[DFT-r2SCAN] Si2CSn in Fmm2, +3.6% biaxial strain in the (001) plane: lattice constant a = 3.809 Å, lattice constant b = 9.273 Å, lattice constant c = 8.864 Å, density = 3.964 g/cm³, mean distance to the nearest neighbour = 2.023 Å, shortest distance from Si to its first shell of neighbours = 1.942 Å
[DFT-r2SCAN] Si3CGe2 in I-4m2, -1.2% uniaxial strain along [110]: lattice constant a = 3.607 Å, lattice constant c = 15.67 Å, density = 3.936 g/cm³, mean distance to the nearest neighbour = 2.188 Å, shortest distance from C to its first shell of neighbours = 2.059 Å, longest distance from C to its first shell of neighbours = 2.059 Å
[DFT-r2SCAN] Al2ZnSc3 in P4/mmm, -1.5% biaxial strain in the (110) plane: lattice constant a = 3.298 Å, lattice constant c = 10.22 Å, density = 3.798 g/cm³, mean distance to the nearest neighbour = 2.856 Å, shortest distance from Zn to its first shell of neighbours = 2.823 Å, longest distance from Zn to its first shell of neighbours = 2.864 Å
[DFT-r2SCAN] TiAs in P-6m2, -3% biaxial strain in the (0001) plane: lattice constant a = 3.381 Å, lattice constant c = 3.407 Å, density = 6.047 g/cm³, mean distance to the nearest neighbour = 2.591 Å, shortest distance from As to its first shell of neighbours = 2.591 Å, longest distance from As to its first shell of neighbours = 2.591 Å
[DFT-r2SCAN] Hf3Ca2O8 in C2/m: lattice constant a = 11.30 Å, lattice constant b = 6.450 Å, lattice constant c = 5.379 Å, density = 6.747 g/cm³, mean distance to the nearest neighbour = 2.105 Å, β of the conventional cell = 111.0 °
[DFT-HSE06] SnAg2GeBr6 in R3, -4.5% uniaxial strain along [0001]: lattice constant a = 7.560 Å, lattice constant c = 19.88 Å, density = 4.489 g/cm³, mean distance to the nearest neighbour = 2.675 Å, shortest distance from Br to its first shell of neighbours = 2.560 Å, longest distance from Br to its first shell of neighbours = 3.400 Å
[DFT-HSE06] Al3InAs4 in Pmm2: lattice constant a = 4.088 Å, lattice constant b = 8.185 Å, lattice constant c = 5.779 Å, density = 4.254 g/cm³, mean distance to the nearest neighbour = 2.478 Å
[DFT-r2SCAN] Ga2Al2N3As in P3m1, +2% biaxial strain in the (0001) plane: lattice constant a = 3.384 Å, lattice constant c = 10.96 Å, density = 4.743 g/cm³, mean distance to the nearest neighbour = 1.998 Å, shortest distance from As to its first shell of neighbours = 2.296 Å, longest distance from As to its first shell of neighbours = 2.477 Å